Simulation summary

WGeSi [I4mm] was studied in GGA-PBEsol, where its Drude ħω_p (c-axis component) equals 3.122 eV, its ρ_0λ averaged over transport directions equals 43.29 10⁻¹⁶ Ω m², its in-plane ρ_0 × λ (⊥ c) equals 49.14 10⁻¹⁶ Ω m², its product of resistivity and electron mean free path along the c direction equals 34.96 10⁻¹⁶ Ω m², its ν_VRH equals 0.186 and its longitudinal sound speed in the polycrystalline material equals 6.237 km/s. RbTlS [P3m1] was studied in r²SCAN, where its lowest optical phonon frequency at Γ (imaginary shown as negative) equals 62.89 1/cm, its lattice thermal conductivity (κ_xx + κ_yy + κ_zz)/3 at 300 K equals 1.146 W/mK, its κ_lat ⊥ c at 300 K equals 1.246 W/mK, its κ_L along the c axis at 300 K equals 0.947 W/mK and its mean κ_lat of the monoisotopic crystal at T = 300 K equals 1.148 W/mK.